Simulation summary

Mn2Te4Zn [I41/amd], Ga on the Zn site, 1 of 4 replaced | DFT (r2SCAN) | cell parameter a: 8.149 angstrom | length of lattice vector c: 11.65 angstrom | doped-site bond distance d_avg, averaged over the 4 nearest neighbours: 2.652 angstrom | relative change in mean atomic volume: 0.870 %
V7Zn [R-3m], Mg substituting for Zn, 1 in 4 | DFT (r2SCAN) | cell parameter a: 8.571 angstrom | length of lattice vector c: 10.15 angstrom | doped-site bond distance d_avg, averaged over the 14 nearest neighbours: 2.821 angstrom | relative change in mean atomic volume: 1.128 %
NaBa2Ta3O9 [P-3m1], N substituting for O (4-fold site), 1 in 18 | DFT (r2SCAN) | cell parameter a: 5.720 angstrom | length of lattice vector c: 7.029 angstrom | doped-site bond distance d_avg, averaged over the 2 nearest neighbours: 1.944 angstrom | relative change in mean atomic volume: 0.289 %
rock-salt AgCl [Fm-3m] | DFT (r2SCAN) | cell parameter a: 5.545 angstrom; vs experiment: a = 5.556 Å (rock salt)
MoNTa [P4/nmm], La on the Ta site, 1 of 8 replaced | DFT (r2SCAN) | cell parameter a: 3.135 angstrom | length of lattice vector c: 7.851 angstrom | doped-site bond distance d_avg, averaged over the 5 nearest neighbours: 2.394 angstrom | relative change in mean atomic volume: 4.260 %
Fe5Al6 [C2/m], Mn substituting for Fe (8-fold site), 1 in 15 | DFT-PBEsol | cell parameter a: 7.022 angstrom | b-axis lattice constant: 11.94 angstrom | length of lattice vector c: 4.007 angstrom | doped-site bond distance d_avg, averaged over the 8 nearest neighbours: 2.529 angstrom | relative change in mean atomic volume: 0.111 %
YZr3N4 [Pm-3m], Sc substituting for Zr, 1 in 12 | DFT (r2SCAN) | cell parameter a: 4.649 angstrom | doped-site bond distance d_avg, averaged over the 6 nearest neighbours: 2.318 angstrom | relative change in mean atomic volume: -0.232 %
O6Sr2TeZn [C2/m], Cl on the O site (5-fold site), 1 of 24 replaced | DFT (r2SCAN) | cell parameter a: 9.985 angstrom | b-axis lattice constant: 5.633 angstrom | length of lattice vector c: 5.687 angstrom | doped-site bond distance d_avg, averaged over the 2 nearest neighbours: 2.401 angstrom | relative change in mean atomic volume: 4.922 %
Ti5NbC3N3 [P3m1], F substituting for N (site 3 of 3), 1 in 12 | DFT (r2SCAN) | cell parameter a: 3.051 angstrom | length of lattice vector c: 15.03 angstrom | doped-site bond distance d_avg, averaged over the 6 nearest neighbours: 2.303 angstrom | relative change in mean atomic volume: 0.846 %
NaSrGaF6 [P312], O substituting for F, 5.56% O | hybrid DFT (HSE06) | cell parameter a: 5.512 angstrom | length of lattice vector c: 5.093 angstrom | average distance from the dopant atom to the nearest neighboring atom: 1.924 angstrom | relative change in mean atomic volume: 0.838 %
ilmenite-type magnesium metagermanate [R-3], Er on the Mg site, 1 of 8 replaced | DFT-PBEsol | cell parameter a: 5.022 angstrom | length of lattice vector c: 13.94 angstrom | doped-site bond distance d_avg, averaged over the 6 nearest neighbours: 2.258 angstrom | relative change in mean atomic volume: 3.674 %
thortveitite-type scandium pyrogermanate, W on the Ge site, 1 of 6 replaced | hybrid DFT (HSE06) | cell parameter a: 6.534 angstrom | b-axis lattice constant: 8.754 angstrom | length of lattice vector c: 5.006 angstrom | doped-site bond distance d_avg, averaged over the 4 nearest neighbours: 1.903 angstrom | relative change in mean atomic volume: 1.946 %
MgTa2O6 [P42/mnm], Mn substituting for Mg, 1 in 4 | hybrid DFT (HSE06) | cell parameter a: 4.737 angstrom | length of lattice vector c: 9.217 angstrom | doped-site bond distance d_avg, averaged over the 6 nearest neighbours: 2.155 angstrom | relative change in mean atomic volume: 0.957 %
D022 titanium trialuminide [I4/mmm], Sb on the Al site (site 1 of 2), 1 of 27 replaced | DFT (r2SCAN) | cell parameter a: 3.833 angstrom | length of lattice vector c: 8.627 angstrom | doped-site bond distance d_avg, averaged over the 12 nearest neighbours: 2.876 angstrom | relative change in mean atomic volume: 1.252 %
CrPd4 [I4/m] | DFT (r2SCAN) (remark: not the ground state) | cell parameter a: 6.153 angstrom | length of lattice vector c: 3.918 angstrom | crystallographic density D_x: 10.70 g/cm^3 | mean nearest-neighbour distance: 2.741 angstrom | average distance between Pd and its 12 nearest neighbours: 2.759 angstrom
Cd3MgTe4 [Amm2], S on the Te site (next to 2 Cd and 2 Mg), 1 of 16 replaced | DFT (r2SCAN) | cell parameter a: 4.593 angstrom | b-axis lattice constant: 9.176 angstrom | length of lattice vector c: 12.95 angstrom | doped-site bond distance d_avg, averaged over the 4 nearest neighbours: 2.559 angstrom | relative change in mean atomic volume: -2.169 %